| Compound | Case | Method | Remark | Result |
|---|---|---|---|---|
| a bilayer of H-WSeTe (Se-W-Te from the bottom) on H-WSeTe (Te-W-Se from the bottom) in AbA CbC stacking | sites lettered from the bottom, anions in capitals | HSE06-D3(BJ) on r2SCAN+rVV10 geometries | not checked against measurements; sensitive to the layer spacing, which this method didn't relax | ΔE_tot w.r.t. AbA BaB stacking 14.09 meV per unit cell |
| bilayer of H-WSTe (S-W-Te from the bottom) on H-WSTe (Te-W-S from the bottom) in AbA CbC stacking | anion positions in capital letters, lowest atomic plane first | rev-vdW-DF2 | not checked against measurements; sensitive to the choice of valence shells | ΔE_tot w.r.t. AbA BaB stacking -3.25 meV per unit cell; van der Waals gap (distance between facing atomic planes) 2.928 Å |